{"compound": "low-density a-InGaZnO4 (ρ = 4.75 g/cm³)", "system": "Ga atom (bonded to 4 O at 1.84 to 1.90 Å), quenched structure 5, no defects", "method": "DFT-r2SCAN", "remark": "such values missed their lab check; a learned potential made the glass", "⁷¹Ga NMR quadrupolar coupling parameter C_Q [MHz]": 22.7, "asymmetry parameter of the nuclear quadrupole interaction": 0.52}